First-principles data

Task: estimate the GGA-PBEsol result for the band of the Si-O stretch of O bonded to Hf and Si (mixed with the Hf-O stretch of O bonded to Hf and Si; one mode per cell) at the reacting site before the step Hf-O-H* + InMe3 → Hf-O-InMe2* + CH4 (earlier: HfCl4 binds at O-H and loses Cl as HCl, then H2O replaces the grafted group's Cl with OH, releasing HCl (three times)) on (101) surface of α-cristobalite SiO₂ with 4.9 Q³ silanols/nm² (simulation cell of 1.6 nm²) (remark: not checked against measurements; rough, from few k-points).
Answer: infrared intensity per cell, sum of the two in-plane polarizations 33 km/mol